Formula  System  Method  Remark  Thermodynamic energy threshold E_thr at 0 K [eV]
dissociative electron capture by gaseous RuBr2(CO)2 to give RuBr(CO)2⁻ and atomic bromine  -  CCSD(T)//ωB97X-D3(BJ)  not checked against measurements  -0.51
gas-phase dissociative electron attachment e⁻ + Cu(acac)(NCMe) → Cu(acac)⁻ + MeCN  NCMe: acetonitrile, acac: acetylacetonato  ωB97M-V//ωB97X-D3(BJ)  not checked against measurements  0.80
the gas-phase dissociative ionization e⁻ + NbFCl4 → NbFCl3 + Cl⁺ + 2 e⁻  -  B2GP-PLYP-D3(BJ)//ωB97X-D3(BJ)  not checked against measurements  16.05
the gas-phase dissociative ionization e⁻ + PHCl2 → PHCl + Cl⁺ + 2 e⁻  -  CCSD(T)//ωB97X-D3(BJ)  not checked against measurements  16.17
dissociative electron ionisation of an isolated BCl(AsH3) molecule into B(AsH3)⁺, atomic chlorine and 2 outgoing electrons  -  r2SCAN-D4//ωB97X-D3(BJ)  not checked against measurements; the neutral has a lower form  11.92
gas-phase ion-pair process e⁻ + W(OH)4 → W(OH)3⁺ + OH⁻ + e⁻  -  CCSD(T)//ωB97X-D3(BJ)  not checked against measurements  8.94
the gas-phase dissociative electron attachment e⁻ + InH(NMe2) → In(NMe2)⁻ + H  -  ωB97M-V//ωB97X-D3(BJ)  not checked against measurements  0.99
EI fragmentation HfCl4(CO) + e⁻ → [CO]⁺ + HfCl4 + 2e⁻ (gas phase)  -  B2GP-PLYP-D3(BJ)//ωB97X-D3(BJ)  not checked against measurements  14.31
the gas-phase dissociative electron attachment e⁻ + C2HF5 → CHF2CF2 + F⁻  parent molecule: pentafluoroethane  B2GP-PLYP-D3(BJ)//ωB97X-D3(BJ)  not checked against measurements  1.91
gas-phase dissociative ionization e⁻ + AlMe2(nBu) → AlMe2 + nBu⁺ (rearranged) + 2 e⁻  -  PBE0-D3(BJ)//ωB97X-D3(BJ)  not checked against measurements  10.23
electron-impact polar dissociation of In(AsH3) gas to In⁻ + AsH3⁺  -  CCSD(T)//ωB97X-D3(BJ)  not checked against measurements; an atom's spin-orbit lowering may be too small  9.37
gas-phase ion-pair formation e⁻ + Li(dmae) → Li⁺ + dmae⁻ + e⁻  dmae: 2-dimethylaminoethoxo  r2SCAN-D4//ωB97X-D3(BJ)  not checked against measurements  7.69
gas-phase ion-pair formation e⁻ + dmap → (CH3)2NCH2C(O)CH3⁺ + H⁻ + e⁻  parent molecule: 1-dimethylamino-2-propoxyl radical  PBE0-D3(BJ)//ωB97X-D3(BJ)  not checked against measurements  7.60
gas-phase dissociative electron attachment e⁻ + GeHMe2Cl → GeMe2Cl⁻ + H  -  r2SCAN-D4//ωB97X-D3(BJ)  not checked against measurements  1.48
gas-phase dissociative ionization e⁻ + InMeEt → InEt + CH3⁺ + 2 e⁻  -  CCSD(T)//ωB97X-D3(BJ)  not checked against measurements  10.89
gas-phase dissociative electron attachment e⁻ + Ir(acac)(CO) → Ir(CO) + acac⁻  acac: acetylacetonato  ωB97M-V//ωB97X-D3(BJ)  not checked against measurements  0.80
gas-phase ion-pair process e⁻ + Co(CO)2(NO)(NH3) → Co(CO)2(NH3)⁺ + NO⁻ + e⁻  -  B2GP-PLYP-D3(BJ)//ωB97X-D3(BJ)  not checked against measurements  7.44
the gas-phase dissociative ionization e⁻ + AsHF → AsF⁺ + H + 2 e⁻  -  ωB97M-V//ωB97X-D3(BJ)  not checked against measurements  12.02
process ZrOBr2(g) + e⁻ → ZrOBr(g) + Br⁺(g) + 2e⁻  -  CCSD(T)//ωB97X-D3(BJ)  not checked against measurements  16.10
gas-phase dissociative ionization e⁻ + Nb(O)Me2 → NbMe2 + O⁺ + 2 e⁻  -  ωB97M-V//ωB97X-D3(BJ)  not checked against measurements  21.45
gas-phase dissociative ionization e⁻ + Si(OMe)3(O2CH) → Si(OMe)3⁺ + O2CH + 2 e⁻  -  r2SCAN-D4//ωB97X-D3(BJ)  not checked against measurements  11.26
process Ge2H4(g) + e⁻ → GeH2GeH(g) + H⁺(g) + 2e⁻  parent molecule: digermene  B2GP-PLYP-D3(BJ)//ωB97X-D3(BJ)  not checked against measurements  16.37
electron-impact ion-pair formation from gas-phase SiH2FCl giving SiH2Cl⁺ and F⁻  -  ωB97M-V//ωB97X-D3(BJ)  not checked against measurements  11.02
gas-phase dissociative ionization e⁻ + AlMeBr2 → AlBr2⁺ + CH3 + 2 e⁻  -  CCSD(T)//ωB97X-D3(BJ)  not checked against measurements  11.06